Simulation summary

| crystal | symmetry | functional | remark | E$_{mix}$ (ref. ZrH and ZrF, both P42/mmc) [meV/atom] |
|---|---|---|---|---|
| Zr$_{2}$HF | P$\bar{4}$m2, #115 | MS2 | doubtful: it includes the strain energy of another functional's geometry | -38.75 |